DFT results

We ran r2SCAN on tetragonal Ta5CrRu4 (P4/mmm, #123) and found that its absorption cross section per particle volume (C_abs/V) for a small sphere immersed in water, 400 to 700 nm is 8.5 μm²/μm³ and its absorption cross section per particle volume (C_abs/V) for a small sphere immersed in water, 700 to 1350 nm is 4.0 μm²/μm³. We ran r2SCAN on orthorhombic Ca3Ga2Ge3 (Cmcm, #63) and found that its number of electrons in occupied 4s states per Ga atom is 1.2, its E_F-referenced center of mass of the occupied Ga 4s partial DOS is -6.82 eV, its number of electrons in occupied 4p states per Ga atom is 2.5, its E_F-referenced center of mass of the occupied Ga 4p partial DOS is -3.06 eV, its number of electrons in occupied 4s states per Ge atom is 1.4 and its E_F-referenced center of mass of the occupied Ge 4s partial DOS is -8.66 eV.